First-principles data

- Co(0001) surface, no adsorbates or surface termination groups, reaction TiCl2* → TiCl* + Cl* (further dissociation; following TiCl4 → TiCl3* + Cl* and then TiCl3* → TiCl2* + Cl*; the grafted Ti is bonded to four Co of the surface), 0.84 nm² cell: r2SCAN+rVV10 Bader charge on the reacting Ti atom in the transition state 1.45 e, Bader charge on the reacting Cl atom in the transition state -0.58 e